Computed values

Formula  Symmetry  Method  Theoretical band gap [eV]
tetragonal Cs3Au2I  P4/mmm  DFT-HSE06  1.98